{"formula": "a-InGaO (In:Ga = 1:5)", "case": "Ga atom (bonded to 6 O; 3.92 Å from the defect) at an O vacancy (charge 0; the missing O was bonded to 3 Ga; nearest metals Ga at 1.4 Å, Ga at 1.8 Å, Ga at 2.2 Å, Ga at 3.4 Å and Ga at 3.4 Å)", "xc": "r²SCAN", "remark": "such values missed their lab check; a learned potential made the glass", "⁷¹Ga quadrupolar coupling constant C_Q [MHz]": 19.2, "asymmetry parameter of the nuclear quadrupole interaction": 0.08}